KAlSe2 [I-42d, #122] / r2SCAN+rVV10 / net moment 0.00 μB per atom
Gd3Pd4 [R-3, #148] / r2SCAN / energy to give off solid Gd 0.90 eV per atom
rhodium oxyhydroxide [R3m, #160] / r2SCAN / density 6.08 g/cm³ / energy above competing phases 48 meV/atom
claudetite II (arsenic trioxide) / r2SCAN+rVV10 / energy of formation -1.29 eV per atom [lab value: formation enthalpy -313 kcal/mol for As4O6, or -1.36 eV/atom (monoclinic, 298 K)]
GeN2H2 [Fdd2] / r2SCAN / bulk modulus 33 GPa
TmMg3 [P6_3/mmc, #194] / r2SCAN / density 4.10 g/cm³ / energy above competing phases 23 meV/atom / states at Fermi level 0.86 per eV per atom
Mg3CuAu2In3 [P-62m, #189] / r2SCAN / density 8.41 g/cm³ / cohesive energy 2.91 eV/atom / states at Fermi level 0.29 per eV per atom
TlBr [P63/mmc] / PBE / net moment 0.00 μB per atom
iron palladium [I4_1/amd, #141] / r2SCAN / volume 13.8 Å³ per atom
Na2Bi2Al3F17 [C2/m, #12] / r2SCAN / net moment 0.00 μB per atom
gallium [Cmcm, #63] / r2SCAN / density 6.39 g/cm³ / energy above competing phases 81 meV/atom / cohesive energy 2.76 eV/atom / states at Fermi level 0.31 per eV per atom [lab value: Ga (Cmce): cohesive energy 66 kcal/mol, or 2.86 eV per atom (298 K, heat of sublimation); Ga (alpha (A11), Cmce): density 5.91 g/cm³]
Mn3ZnC [Pm-3m, #221] / r2SCAN / density 6.43 g/cm³ / energy above competing phases -26 meV/atom / cohesive energy 3.87 eV/atom / states at Fermi level 0.38 per eV per atom
Mn(AsF6)F2 [C2] / r2SCAN+U / energy of formation -2.38 eV per atom
CsVH3 [Ama2, #40] / r2SCAN+rVV10 / largest atomic moment 1.91 μB / magnetisation 0.00 T / lead of parallel spins over the best other order -46 meV per magnetic atom
AlBP2O8 [C2, #5] / r2SCAN / shear modulus 47.4 GPa / Young's modulus 96 GPa
Tl2ThCl6 [P-3m1, #164] / PBE / volume 36.4 Å³ per atom
Fe2Ni3Be [P4/mmm] / r2SCAN / energy of formation -0.21 eV per atom
Ti2CrAl5 [I4/mmm, #139] / PBE / largest atomic moment 2.08 μB / magnetisation 0.19 T / size of the spin polarisation at Fermi level 12 % / lead of parallel spins over the best other order 25 meV per magnetic atom
V2GaB [Cmcm] / r2SCAN / energy of formation -0.46 eV per atom
CaCu2SiS4 [I-42m] / r2SCAN / net moment 0.00 μB per atom
LiSrP [Pnma, #62] / r2SCAN+rVV10 / net moment 0.00 μB per atom
Nd2CuZn [Pm-3m, #221] / r2SCAN / energy of formation -0.23 eV per atom
LiVO2 [P6_3/mmc, #194] / HSE06 / calculated band gap 1.55 eV
Hf2Fe3Co3B4 [P6/mmm, #191], spin-unpolarized / r2SCAN / volume 10.1 Å³ per atom